| Crystal | Case | Method | Remark | Barrier to reach the tetragonal phase [meV per formula unit] |
|---|---|---|---|---|
| polar orthorhombic (Pca21) ZrO2 with Tb on 18.8% of the cation sites and compensating vacancies on 4.69% of the O sites | stress-free, one quasi-random Zr26Tb6O61 cell, uniform polarization reversal through the tetragonal structure | r2SCAN+rVV10 | not checked against measurements; the polar phase is strongly distorted; a more distorted form of the stress-free polar phase is lower; the tetragonal structure is distorted; the reversed state isn't stable | 2.0 |
| Pca2₁ Hf0.5Zr0.5O2 with 12.5% Al on cation sites, compensated by vacancies on 3.12% of O sites | (001) film at 0% biaxial strain, one quasi-random Hf14Zr14Al4O62 cell, uniform polarization reversal through the tetragonal structure | HSE06 on r2SCAN+rVV10 geometries | not checked against measurements; a more distorted form of the stress-free polar phase is lower; the tetragonal structure is distorted; the reversed state isn't stable | 4.0 |
| Hf0.5Zr0.5O2:(Sc,P) in the polar Pca2₁ phase, on 6.25% and 6.25% of cation sites respectively | stress-free, one quasi-random Hf14Zr14Sc2P2O64 cell, uniform polarization reversal through the tetragonal structure | HSE06 on r2SCAN+rVV10 geometries | not checked against measurements; the tetragonal structure is distorted; the reversed state isn't stable | 41.4 |
| Pca2₁ ZrO2 with 12.5% Gd on cation sites, compensated by vacancies on 3.12% of O sites | (111) film at 0% biaxial strain, one quasi-random Zr28Gd4O62 cell, uniform polarization reversal through the tetragonal structure | HSE06 on r2SCAN+rVV10 geometries | not checked against measurements; a more distorted form of the stress-free polar phase is lower; the reversed state isn't stable | 7.1 |
| Pca2₁ ZrO2 with 6.25% Ba on cation sites, compensated by vacancies on 3.12% of O sites | (111) film at -2% biaxial strain, one quasi-random Zr30Ba2O62 cell, uniform polarization reversal through the tetragonal structure | HSE06 on r2SCAN+rVV10 geometries | not checked against measurements; the tetragonal structure is distorted; the reversed state isn't stable | 15.5 |